Computed values

r2SCAN+rVV10 on rev-vdW-DF2 geometries predicts that an ordered monolayer of the alkyne C12H5F17 (R-C≡CH → RCC* + ½ H2, R = 1H,1H,2H,2H-perfluorodecyl) on pristine Pt(111) (packing density 3 molecules/nm², 1 per supercell) (remark: not checked against measurements) has a per-molecule reaction energy ΔEr (from the uncoated surface and gaseous reactant, ΔEr < 0 favorable) of -2.65 eV and a Φ_bare of 5.84 eV. rev-vdW-DF2 predicts that an ordered monolayer of the carboxylic acid C13H10O2 (R-COOH → RCOO* + ½ H2, R = biphenyl-4-yl) on pristine Ta(110) (packing density 5.21 molecules/nm², 2 per supercell) (remark: not checked against measurements; a carboxylate has bent over, and binds through its carbon too) has a per-molecule reaction energy ΔEr (from the uncoated surface and gaseous reactant, ΔEr < 0 favorable) of -3.38 eV and a grafting energy per unit area from the vapour onto the ungrafted surface (negative = favourable) of -17.6 eV/nm². rev-vdW-DF2 gives an ordered monolayer of the phosphonic acid C11H23O3P (R-PO(OH)2 → RPO3H* + ½ H2, R = undec-10-enyl) on pristine Ir(111) (packing density 5.24 molecules/nm², 1 per supercell) (remark: not checked against measurements; a thicker slab probably binds a little more strongly) a per-molecule reaction energy ΔEr (from the uncoated surface and gaseous reactant, ΔEr < 0 favorable) of -2.02 eV and a grafting energy per unit area from the vapour onto the ungrafted surface (negative = favourable) of -10.6 eV/nm². BEEF-vdW on rev-vdW-DF2 geometries gives an ordered monolayer of the phosphonic acid C11H26NO3P (R-PO(OH)2 → RPO3H* + ½ H2, R = 11-aminoundecyl) on bare TiN(100) (3.74 molecules per nm², 1 per cell) (remark: not checked against measurements) a per-molecule reaction energy ΔEr (from the uncoated surface and gaseous reactant, ΔEr < 0 favorable) of -3.36 eV and a Φ_bare of 3.15 eV.